Within RPA@r2SCAN, Ru$_{5}$PtAl$_{6}$ in C2/m, no. 12 is found to have an enthalpy of mixing ΔH$_{mix}$ from the Pm$\bar{3}$m end members RuAl and PtAl of -83.42 meV atom⁻¹.